Computed values

compound; system; method; remark; result
otherwise hydrogen-terminated Si(001) 2x1 surface with rebonded SB-type steps; reaction PH3(g) → PH2* + H* (dissociative adsorption) at the two atoms of the upper terrace's last dimer (bare Si and bare Si), slab model with a 4.73 nm² lateral cell; HSE06-D3(BJ)//r2SCAN+rVV10 with a CCSD(T) cluster correction; not checked against measurements; "adsorption energy prior to reaction, negative for binding -0.79 eV; energy of reaction, from isolated reactants to product -2.27 eV"
α-cristobalite SiO2(101) with 4.9 single silanols per nm²; etch step (*O)3Si(NH2) + H2O(g) → (*O)2Si(NH2)(OH) + *OH (H2O breaking the Si-O back bond), 1.63 nm² cell; HSE06-D3(BJ)//r2SCAN+rVV10; not checked against measurements; "pre-reaction adsorption energy (negative = favorable) -0.57 eV; ΔE_rxn from isolated reactants to product 0.54 eV; reaction energy at the most favourable site found (product relative to separated reactants) -0.09 eV"